First-principles data

ordered W0.75Mo0.25Ta2 [Immm, No. 71] by rev-vdW-DF2 (remark: doubtful: it includes the strain energy of another functional's geometry) => ΔH_mix relative to WMo3 (Fm-3m) and WTa3 (Fm-3m) -45.92 meV per atom